Simulation summary

* heavily Sb-doped 4H-SiC (P6_3mc) with 2.08% substitution on the Si sublattice (1.0×10²¹ cm⁻³), periodic supercell, dopant charge state q = 0, h site next to 4 C, undoped r2SCAN cell parameters, site point group 3m, SOC not included: r²SCAN (remark: not checked against measurements; another form is close in energy, and other methods may prefer it) EF − EC 0.335 eV
* R3m InGaZnO4 with 11.1% of the Zn atoms replaced by Sb (1.4×10²¹ cm⁻³), layered Ga/Zn ordering, periodically repeated neutral impurities, r2SCAN lattice of the pure host crystal, spin-orbit coupling not included: LAK on r²SCAN geometries (remark: not checked against measurements) EF − EC 0.849 eV